Simulation summary

At the hybrid DFT (HSE06) level, Sc2GaN3 (C2/m) shows a calculated minimum direct band gap of 2.159 eV.